Calculated properties

1. ordered Na₀.₅Li₀.₅Se (P-6m2, hexagonal): PBE+D3(BJ) (remark: doubtful: it includes the strain energy of another functional's geometry) total energy minus that of the P3m1 configuration in which 50% of pairs are unlike 0.411 meV atom⁻¹
2. ordered PdTeSe₀.₅S₀.₅ (P3m1, trigonal), ordered P3m1 structure with 38% unlike-atom pairs: PBE (remark: doubtful: it includes the strain energy of another functional's geometry) total energy minus that of the P3m1 configuration in which 50% of pairs are unlike 9.048 meV atom⁻¹